HF2⁻-induced splitting of Si(OH)3-Ge(SiH3)3 (SiGe model cluster) at its Si–Ge bond under aqueous conditions, 3 further explicit waters, etchant at 1 mol/L, associative path | PBE0-D3(BJ)/SMD//B3LYP-D4 (remark: this method missed its lab check; in ωB97M-V/SMD it lies below a neighboring minimum, so is no barrier from that side) | G(TS2) − G(separated reactants) for the Si–Ge bond-breaking step at 25 °C: 24.6 kJ mol⁻¹
Ge(111) surface with each topmost Ge atom bonded to one H atom, etch step (*Ge)GeF3 + HF(g) + H2O(g) → *GeH + GeF4(g) + H2O(g) (HF breaking the last Ge-Ge back bond, with H2O as the proton's relay; once the site has reacted with 2 HF), 1.25 nm² cell | HSE06-D3(BJ)//r2SCAN+rVV10 (remark: not checked against measurements; may include the relief of strain in an etched pit; other bonds change too; the product probably lies well above its usual form) | ΔE (separated reactants → separated products): 1.41 eV
fluorinated (-111)-oriented slab of monoclinic HfO2 with 18.3 × 10¹⁴ fluorine atoms per cm², reaction Hf* + 4 F* + 4 C2H6(g) → Hf vacancy + Hf(C2H5)4(g) + 4 HF(g) at a top Hf atom (originally bonded to 6 F; already out on the surface, 6.3 Å from its lattice site), in a rebuilt form of the surface, 1.31 nm² cell | RPBE//r2SCAN+rVV10 (remark: r2SCAN+rVV10 missed its lab check on which materials etch; the surface has many rebuilt forms, and lower ones may exist; the surface is metastable, as it has a lower form) | overall reaction energy, normalized per atom removed: 11.04 eV
an extra La atom in amorphous ZrSiO4, charge +3, mean over cells' lowest sites | DFT-r2SCAN (remark: this method missed its lab check; a learned potential made the glass) | NN distance around La: 2.31 Å
(2×1)-reconstructed Si(100) surface with one H per dimer atom, of which 3.4 per nm² are then replaced with Br, recoil ejection of SiBr from the surface, kick along the outward normal to the group SiBr as a whole, which has 3 Si-Si bonds to the surface and whose Si lies 2.07 Å below the highest atom, 1.18 nm² cell at 0 K | HSE06 on r2SCAN geometries (remark: the same calculation in r2SCAN missed its lab check on differences between elements' cohesive energies) | E_removal (neutral SiBr to infinite separation, unrelaxed): 6.47 eV
amorphous In-Zn-O with In:Zn = 1:5, Zn atom (bonded to 4 O at 1.96 to 2.04 Å) (the lower in coupling of 2 such), defect-free, quenched sample 3 | HSE06 on r2SCAN geometries (remark: such values missed their lab check; a learned potential made the glass) | ⁶⁷Zn C_Q: -17.9 MHz
one oxygen atom introduced into the amorphous Ni50Ta50 structure, mean over cells, without zero-point energy | RPBE on rescaled r2SCAN geometries (remark: not checked against measurements; for H in metallic glasses such barriers are mostly above the measured ones; a learned potential made the glass) | Ea per atom for permeation from triplet O2(g): -1.38 eV
gas-phase protolysis Hf(N(CH3)2)3Cp + CH3OH → Hf(N(CH3)2)3(CH3O) + CpH | ωB97X-D3(BJ) | reaction entropy ΔSr (298 K, 1 bar): 36.1 J/(mol K) | ZPE contribution to the enthalpy of reaction: -6.4 kJ mol⁻¹
amorphous In-Ga-O with In:Ga = 1:5, O atom (bonded to 3 Ga; 3.39 Å from the defect) at interstitial H (charge -1; as a hydroxyl; nearest metals Ga at 2.2 Å, Ga at 2.4 Å, In at 2.7 Å, In at 3.0 Å and Ga at 3.2 Å) | DFT-r2SCAN (remark: not checked against measurements; a learned potential made the glass; metals trap two of the electrons, and in HSE06 such forms are almost never as stable as charge +1; includes a lasting rearrangement of the glass; without the cell's charged background, about 0.2 eV higher per unit of positive charge; with the core hole its sign may differ) | ΔEB(O 1s, initial state) with respect to the pristine-film O average: -0.47 eV | O 1s BE shift (initial state only, same atom, defective minus pristine): -0.48 eV
vitreous As2Se3, reaction As-Se + NH3 → As-NH2 + H-Se of one molecule with one As-Se bond, at one 2.41 Å bond picked as typical, with the attacked As bonded to 3 Se, and the leaving Se to 2 As at an angle of 94° to the bond, with the molecule beside it, before it reacts | r2SCAN+rVV10 (remark: a learned potential made the glass; other bonds change too) | q_Bader(attacked As): 0.50 e | QTAIM charge of the leaving Se atom: -0.41 e | net atomic charge of the molecule's N from Bader analysis: -1.25 e | Bader charge on the transferred H atom: 0.47 e
reaction Ni(CH2CHCH2)(Cp)* → Ni(Cp)* + CH2CHCH2* on Ni-terminated δ-Ni2Si(100) (axes b < a < c) precovered with 13.4 Si per nm², 1.05 nm² cell | RPBE//rev-vdW-DF2 (remark: the surface itself rearranges; the top lies below the separated reactants or products) | reaction barrier measured from the adsorbed reactant: -0.08 eV | ETS relative to the gas-phase reactant: -1.05 eV
rock-salt magnesium monoxide, complex of substitutional Ga on the Mg site and H at an interstitial site, charge -1, spin 1/2, about C3v symmetry | DD-PBE0 on HSE06 geometries (remark: this charge is never the stable one) | total gallium spin population: 0.42 electrons | total hydrogen spin population: 0.10 electrons | total magnesium spin population: 0.06 electrons | total oxygen spin population: 0.42 electrons
the reaction CH3CH2I* → CH2CH2I* + H* on Mo(110) precovered with 2.3 acac per nm², 1.75 nm² cell, acac: acetylacetonate | optB88-vdW//rev-vdW-DF2 (remark: the same calculation in rev-vdW-DF2 missed its lab check on clean surfaces' barriers; the layer has a lower arrangement that the search missed; the path may rise further; any barrier to entering the layer is left out; only an estimate, as no saddle converged; a reactant or product has no intact minimum; further bonds break past the saddle) | ETS relative to the gas-phase reactant: -0.55 eV
amorphous In-Ga-Zn-O (In:Ga:Zn = 1:3:2), O atom (bonded to 1 In, 1 Ga and 2 Zn; 3.40 Å from the defect) at interstitial H (charge +1; as a hydroxyl; nearest metals Ga at 2.4 Å, Zn at 2.6 Å, Ga at 2.7 Å, Ga at 2.9 Å and Zn at 3.0 Å) | HSE06 on r2SCAN geometries (remark: such values missed their lab check; a learned potential made the glass) | C_Q(¹⁷O): -2.21 MHz
bare GaAs(110) surface with no adsorbates, band of the antisymmetric C-H stretch of CH3 bonded to Si (6 modes per cell) at the reacting site after the step SiMe3(NMe2) → SiMe3* + NMe2*, 1.4 nm² cell | r2SCAN+rVV10 (remark: the product may have lower forms) | intensity-weighted ⟨ν̃_harm⟩: 3088 cm⁻¹ | band position with Morse anharmonic correction: 2959 cm⁻¹ | harmonic vibrational frequency upon H-to-D isotopic substitution: 2284 cm⁻¹
2H-aluminium nitride, complex of substitutional Sc on the Al site and H at an interstitial site, charge 0, spin 1/2, about Cs symmetry, nucleus: Sc with 1 H at 2.03 Å and 4 N at 2.05 to 2.11 Å, part of the defect, 2.03 Å from the atom with the most spin | DD-PBE0 on HSE06 geometries (remark: not checked against measurements; this charge is never the stable one) | ⁴⁵Sc quadrupolar coupling constant CQ: -16.1 MHz
zircon (ZrSiO4), complex of substitutional N on the O site and substitutional P on the Si site, charge -2, Cs symmetry, atom: the defect's N, with 1 P, 2 Zr and 2 O as neighbours | DFT-r2SCAN | largest wavenumber from the one-atom partial Hessian (rest of the lattice frozen): 993 cm⁻¹ | single-atom vibrational frequency along the axis of intermediate stiffness with all other atoms frozen: 635 cm⁻¹ | lowest vibrational wavenumber from the single-atom partial Hessian (all other atoms frozen): 324 cm⁻¹
2H-MoS2 (P63/mmc) substitutionally doped with iron to 7.7×10²⁰ cm⁻³ (4.17% of the molybdenum sites), bulk layered crystal, periodic array of neutral dopants, at the undoped r2SCAN+rVV10 lattice, site symmetry mm2, no spin-orbit coupling | TASK on r2SCAN+rVV10 geometries (remark: not checked against measurements; another form is close in energy, and other methods may prefer it) | calculated mean energy of the majority-spin in-gap impurity band above the valence band maximum: 0.39 eV | calculated in-gap impurity band minimum above the VBM (majority spin): 0.28 eV | calculated in-gap impurity band (IB) upper edge for majority spin (VBM = 0): 0.50 eV | fractional occupation of the majority-spin impurity band in the band gap: 0.0 % | degree of localisation on Fe of the majority-spin impurity band in the gap: 29 % | weight of the majority-spin in-gap impurity band on the neighbors of Fe: 38 %
wurtzite gallium mononitride (space group P6_3mc, #186), complex of substitutional Mn on the Ga site and substitutional O on the N site, charge +1, spin 2, about Cs symmetry, nucleus: Ga with 4 N at 1.94 to 1.98 Å, 3.13 Å from the atom with the most spin, mean of 2 alike | PBEsol on HSE06 geometries | ⁶⁹Ga quadrupole coupling constant: 10.4 MHz | Voronoi spin population of the atom: 0.005 electrons
c-diindium trioxide, complex of substitutional Ti on the In site and an O self-interstitial, charge +1, C1 symmetry, local vibrational mode: the only one, mainly a stretch of O-O | RPBE at r2SCAN's lattice (remark: its lab check passed, but had no case like this) | harmonic wavenumber ν̃: 892 cm⁻¹
aqueous oxidation of the Ge-Ge bond of Ge(OGeH3)3-GeH3 (a cluster model of germanium under its native oxide) by H2O2, 3 further explicit waters, etchant at 1 mol/L, multistep oxidation | LC-ωPBE-D3(BJ)/SMD//B3LYP-D4 (remark: this method missed its lab check; in ωB97M-V/SMD it lies below a neighboring minimum, so is no barrier from that side) | relative Gibbs free energy of TS1 (Ge-O bond forming and 2 H transfers, 25 °C, separated reactants set to zero): 81.9 kJ mol⁻¹
ScAl (space group Pm-3m), free-standing 2.87 nm thick (100) film, 17 atomic layers, both faces Al-terminated | RPBE on rescaled r2SCAN geometries (remark: this method missed its lab check on elements' work functions) | workfunction ϕ: 3.74 eV
α-cristobalite SiO2(101) surface with 2.4 OSi(CH3)3 and 2.4 OH groups per nm², surface C atom (bonded to 3 H, and to C of the adsorbate; 2.0 Å above the adsorbate-free surface's top heavy atom) beside reacted NiCp2 (turned into C11H13Ni (with CH3 from the slab, on Si)), coverage 0.61 per nm² | r2SCAN+rVV10 (remark: one of several forms of this termination; other products may be lower) | C–H bond length: 1.09 Å | C–C bond distance to the adsorbed species: 1.53 Å
the reaction SiH3Cl* → SiH2Cl* + H* on Si-terminated tetragonal WSi2(112) precovered with 12.9 O per nm², 1.24 nm² cell | r2SCAN+rVV10//rev-vdW-DF2 (remark: the same calculation in rev-vdW-DF2 missed its lab check on clean surfaces' barriers; the surface itself rearranges; may include a further rebuilding of the surface; it binds differently on the clean surface; the clean surface's value is doubtful) | ΔEa,app (covered − clean), with gas-phase reference states: 0.72 eV